Simulation summary

Task: estimate the HISS result for Nb5W3 in Cmmm.
Answer: average volume per atom 17 Å3/atom

Task: estimate the r2SCAN+D3(BJ) result for CuC4N3 in Ima2 (remark: doubtful: it relaxed to a cell whose proportions differ from the given one's by over 8%).
Answer: average volume per atom 13 Å3/atom

Q: What does GGA-PBEsol give for AlInGa10P8As4 in #8?
A: The average volume per atom is 21 Å3/atom.

Q: What does DFT-LDA give for BiAl3O6 in #5?
A: The average volume per atom is 13 Å3/atom.

Q: What does PET-OMat-S (machine-learned potential) give for ordered In0.1Ga0.5Al0.4P0.6Sb0.4 in #8?
A: The average volume per atom is 25 Å3/atom.

Task: estimate the WC result for KHg4Bi2As in #123.
Answer: average volume per atom 29 Å3/atom

Q: What does PET-OMAD-S (machine-learned potential) give for Ag2Cu3 in #129?
A: The average volume per atom is 13 Å3/atom.

Q: What does r²SCAN give for Ga5N3As2 in C2?
A: The average volume per atom is 15 Å3/atom.

Task: estimate the HSE result for PbNb2V2O11 in #166.
Answer: average volume per atom 15 Å3/atom

Task: estimate the MACE-MPA-0 (machine-learned potential) result for RuRhCr2P4 in Pm (remark: not the ground state).
Answer: average volume per atom 13 Å3/atom

Task: estimate the r2SCAN+SOC result for Sr3MgIn in #63.
Answer: average volume per atom 39 Å3/atom

Q: What does GGA-PBEsol give for scheelite SrWO4 in #88?
A: The average volume per atom is 14 Å3/atom.

Q: What does GGA-PBEsol give for HfAgGe2 in #129?
A: The average volume per atom is 17 Å3/atom.

Q: What does GGA-PBEsol give for Mn2Fe4Ni in R-3m?
A: The average volume per atom is 10 Å3/atom.

Q: What does PET-OMat-S (machine-learned potential) give for Rh4CuNiAl6 in #12?
A: The average volume per atom is 13 Å3/atom.

Task: estimate the PET-OMat-S (machine-learned potential) result for TiTaPt2Al4 in #25.
Answer: average volume per atom 16 Å3/atom